DFT results

β-Si3N4(0001) functionalized with NH2 at 6.0/nm² and NH at 6.0/nm², band of the antisymmetric C-H stretch of CH3 bonded to N (mixed with the antisymmetric C-H stretch of CH3 bonded to C; the higher in wavenumber of 2 such; 2 modes per cell) at the reacting site after the step N-H* + Mo(NtBu)2(NMe2)2 → N-Mo(NtBu)2(NMe2)* + HNMe2, lateral cell size 1.5 nm² | r2SCAN+rVV10 (remark: such values missed their lab check in r2SCAN+rVV10; the product may have lower forms) | intensity-weighted ⟨ν̃_harm⟩ 3087 1/cm | ν_anh (Morse estimate) 2951 1/cm | ν̃_harm with H replaced by ²H 2282 1/cm
Ru(0001) (clean), band of the C-O stretch of CO bonded to W (the lower in wavenumber of 2 such; 2 modes per cell) at the reacting site after the step W(CO)6 → W(CO)5* + CO*, lateral cell size 1.0 nm² | r2SCAN+rVV10 (remark: such values missed their lab check in r2SCAN+rVV10; the product may have lower forms) | intensity-weighted ⟨ν̃_harm⟩ 2047 1/cm
alpha-cristobalite SiO2 (101) surface carrying 4.9 × 10¹⁴ single silanols/cm², band of the Si-O stretch of O bonded to Si and Zr (mixed with the Zr-O stretch of O bonded to Si and Zr; one mode per cell) at the reacting site after the step O-SiMe3* + ZrCl4 → O-ZrCl3* + SiMe3Cl (earlier: SiMe3(NMe2) binds at O-H and loses NMe2 as HNMe2), lateral cell size 1.6 nm² | r2SCAN+rVV10 (remark: such values missed their lab check in r2SCAN+rVV10; the product may have lower forms) | harmonic wavenumber 1008 1/cm | ν̃_harm with H replaced by ²H 1010 1/cm
o-HfO2 (Pca21), vacancy–silicon complex (V_O–Si_Hf), charge +2, at a 3-fold site of O, C1 symmetry, local vibrational mode: the highest of 2, mainly a stretch of O-Si | HSE06 at r2SCAN's lattice (remark: its lab check passed, but had no case like this; the structure may be metastable in r2SCAN) | harmonic wavenumber 844 1/cm
rutile GeO2 (P42/mnm), hydrogen–arsenic complex (H_i–As_Ge), charge 0, C1 symmetry, local vibrational mode: the highest of 2, mainly a stretch of O-H | RPBE at r2SCAN's lattice | harmonic wavenumber 3261 1/cm